First-principles data

According to HSE06 ΔSCF on r2SCAN+rVV10 geometries, a Si atom (in Cl5Si2; bonded to 2 Cl and Si, and to O of the surface) of the adsorbed product of the step O-H* + Si2Cl6 → O-Si(SiCl3)Cl2* + HCl (SiCl3 = trichlorosilyl) on α-cristobalite SiO2(101) with 4.9 single silanols per nm² (coverage 0.61 per nm²) (remark: not checked against measurements; the product may have lower forms) has a BE(Si 2p3/2) − BE(Si 2p3/2, Si bonded to 3 Cl and Si in Si2Cl6 gas) of -0.53 eV.